DFT results

amorphous HfO2 with 6.7 OH per nm², surface Hf atom (bonded to 7 O; 2.5 Å below the adsorbate-free surface's top heavy atom) beside intact adsorbed AlMe3, coverage 0.84 per nm²; HSE06 ΔSCF on r2SCAN+rVV10 geometries (remark: its lab check passed, but had no case like this; one small patch, and a learned potential made the glass; its calibration, in a metal, may not carry over; a bond of the surface opens; less sure for a transition metal in a compound); Hf 4f7/2 core ionization energy (relative to the vacuum level of the surface with no adsorbate, calibrated using one experimental peak): 21.18 eV
pristine Mo(110), Hf atom (bonded to 4 F, and to Mo of the surface) of intact adsorbed HfF4, coverage = 0.89/nm2; r2SCAN ΔSCF on r2SCAN+rVV10 geometries (remark: its lab check passed, but had no case like this; its calibration, in a metal, may not carry over; less sure for a transition metal in a compound); binding energy of the Hf 4f7/2 photoemission line (zero at the Fermi level, calibrated using one measured line): 15.79 eV
bare Si(111), with adatoms and rest atoms (2×2), Hf atom (in Cl3Hf; bonded to 3 Cl, and to 2 Si of the surface) of reacted HfCl4 (split into Cl3Hf (on Si) and Cl (on Si)), coverage 0.65 per nm²; r2SCAN ΔSCF on r2SCAN+rVV10 geometries (remark: its lab check passed, but had no case like this; the real surface's full reconstruction is left out; its calibration, in a metal, may not carry over; other products may be lower; less sure, as electrons probably drifted into a level that the hole pulls down; less sure for a transition metal in a compound); Hf 4f7/2 core ionization energy (relative to the vacuum level of the surface with no adsorbate, calibrated using one experimental peak): 20.94 eV
OH-terminated α-cristobalite SiO2(101) bearing 4.9 single Si–OH groups per square nanometer, Hf atom (in C6H20HfN3O3Sn; bonded to 2 O and 3 N) of the adsorbed product of the step Sn-O-H* + Hf(NMe2)4 → Sn-O-Hf(NMe2)3* + HNMe2 (earlier: SnCl4 binds at O-H and loses Cl as HCl, then H2O replaces the grafted group's Cl with OH, releasing HCl (three times)), coverage = 0.61/nm2; HSE06 ΔSCF on r2SCAN+rVV10 geometries (remark: its lab check passed, but had no case like this; its calibration, in a metal, may not carry over; the product may have lower forms; less sure for a transition metal in a compound); Hf 4f7/2 core ionization energy (relative to the vacuum level of the surface with no adsorbate, calibrated using one experimental peak): 21.59 eV
β-Si3N4(0001) with 6.0 NH2 and 6.0 NH per nm², Hf atom (bonded to 4 Br, and to N of the surface) of intact adsorbed HfBr4, coverage 0.67 per nm²; r2SCAN ΔSCF on r2SCAN+rVV10 geometries (remark: its lab check passed, but had no case like this; its calibration, in a metal, may not carry over; less sure, as electrons probably drifted into a level that the hole pulls down; less sure for a transition metal in a compound); Hf 4f7/2 core ionization energy (relative to the vacuum level of the surface with no adsorbate, calibrated using one experimental peak): 21.32 eV
hydroxylated m-ZrO2(001) at a bridging OH coverage of 7.5 nm⁻², Hf atom (in Cl3Hf; bonded to 3 Cl, and to 3 O of the surface) of the adsorbed product of the step O-H* + HfCl4 → O-HfCl3* + HCl, coverage = 0.93/nm2; PBEsol ΔSCF on r2SCAN+rVV10 geometries (remark: its lab check passed, but had no case like this; its calibration, in a metal, may not carry over; the product may have lower forms; less sure for a transition metal in a compound); Hf 4f7/2 core ionization energy (relative to the vacuum level of the surface with no adsorbate, calibrated using one experimental peak): 21.37 eV
clean (100) surface of MgO, Hf atom (bonded to 4 Cl, and to O of the surface) of intact adsorbed HfCl4, coverage = 0.71/nm2; PBEsol ΔSCF on r2SCAN+rVV10 geometries (remark: its lab check passed, but had no case like this; its calibration, in a metal, may not carry over; a bond of the surface opens; less sure, as electrons probably drifted into a level that the hole pulls down; less sure for a transition metal in a compound); Hf 4f7/2 core ionization energy (relative to the vacuum level of the surface with no adsorbate, calibrated using one experimental peak): 21.41 eV
4H-SiC(0001) surface with one OH bonded to each topmost Si atom, Hf atom (bonded to 4 Br, and to 3 O of the surface) of intact adsorbed HfBr4, coverage = 1.02/nm2; HSE06 ΔSCF on r2SCAN+rVV10 geometries (remark: its lab check passed, but had no case like this; an idealized termination; its calibration, in a metal, may not carry over; less sure for a transition metal in a compound); Hf 4f7/2 core ionization energy (relative to the vacuum level of the surface with no adsorbate, calibrated using one experimental peak): 21.81 eV
hydroxylated α-Al2O3(0001), with 15.3 bridging OH per nm², Hf atom (in Cl2HHfO; bonded to O and 2 Cl, and to 3 O of the surface) of the adsorbed product of the step O-HfCl3* + H2O → O-HfCl2(OH)* + HCl (earlier: HfCl4 binds at O-H and loses Cl as HCl), coverage 0.73 per nm²; PBEsol ΔSCF on r2SCAN+rVV10 geometries (remark: its lab check passed, but had no case like this; its calibration, in a metal, may not carry over; the product may have lower forms; less sure for a transition metal in a compound); Hf 4f7/2 core ionization energy (relative to the vacuum level of the surface with no adsorbate, calibrated using one experimental peak): 20.51 eV
clean (100) surface of TiN, Hf atom (bonded to 4 F, and to N of the surface) of intact adsorbed HfF4, coverage = 0.86/nm2; r2SCAN ΔSCF on r2SCAN+rVV10 geometries (remark: its lab check passed, but had no case like this; its calibration, in a metal, may not carry over; less sure for a transition metal in a compound); binding energy of the Hf 4f7/2 photoemission line (zero at the Fermi level, calibrated using one measured line): 16.56 eV
(001)-oriented anatase TiO2 after surface hydroxylation (4.7 × 10¹⁴ terminal OH groups/cm²), Hf atom (in C8H25HfN4; bonded to 4 N, and to 2 O of the surface) of reacted Hf(NMe2)4 (turned into C8H25HfN4 (with H from the slab, on O and Ti)), coverage = 0.78/nm2; HSE06 ΔSCF on r2SCAN+rVV10 geometries (remark: its lab check passed, but had no case like this; the real surface's full reconstruction is left out; its calibration, in a metal, may not carry over; other products may be lower; less sure for a transition metal in a compound); Hf 4f7/2 core ionization energy (relative to the vacuum level of the surface with no adsorbate, calibrated using one experimental peak): 21.43 eV